Calculated properties

According to r²SCAN, a neutral Ta-site vacancy in hexagonal GdTa7O19 [No. 188] (site 12l at 0.03 0.33 0.16, Ta-rich) has a defect formation energy (no ionic relaxation) of 20.51 eV and a change in total magnetic moment of -1 μB.

According to HSE, a F atom occupying an O lattice site adjacent to a F atom occupying an O lattice site in rutile titania (remark: sensitive to the host's soft mode) has a total magnetic moment in charge state +2 of 0 μB and a total magnetic moment in charge state 0 of 2 μB.